{"formula": "WSi2", "sg": "I4/mmm", "case": "Co on W's site", "xc": "DFT-PBEsol", "remark": "it's magnetic in only some functionals", "m_loc(Co defect), sign relative to the total moment of the cell [Bohr magnetons]": 0.00}
{"formula": "NiSi (nickel silicide)", "sg": "Pnma", "case": "Co_Si", "xc": "DFT-PBEsol", "m_loc(Co defect), sign relative to the total moment of the cell [Bohr magnetons]": 1.53}
{"formula": "Ag", "sg": "Fm-3m", "case": "Co on Ag's site", "xc": "RPBE", "m_loc(Co defect), sign relative to the total moment of the cell [Bohr magnetons]": 1.96}
{"formula": "Ni2Al3", "sg": "P-3m1", "case": "Co on Al's site, the 1a Al site", "xc": "RPBE", "m_loc(Co defect), sign relative to the total moment of the cell [Bohr magnetons]": 1.82}